First-principles data

Within LAK on r²SCAN geometries, an O atom (neighbours Ga at 1.89 Å (which has 5 O), Zn at 2.11 Å (5 O), In at 2.14 Å (5 O), In at 2.29 Å (5 O); 2.58 Å from the defect) at an O vacancy holding one H (charge +1; as H on metal; the missing O was bonded to 3 In and 1 Zn; nearest metals Zn at 1.8 Å, In at 2.2 Å, In at 2.3 Å, In at 2.5 Å and Zn at 3.0 Å) in amorphous InGaZnO4 (remark: such values missed their lab check; a learned potential made the glass) is found to have a ¹⁷O quadrupolar coupling constant C_Q of 3.88 MHz and an asymmetry parameter of the nuclear quadrupole interaction of 0.42.